Calculated properties

With HSE06 hybrid DFT, we obtain for a neutral vacancy on the Mg sublattice (site 2 of 2) in AuMg2 [Pnma, #62] (24-atom cell, Mg-rich) (remark: doubtful: it includes the strain energy of another functional's geometry) a defect formation energy of 1.20 eV.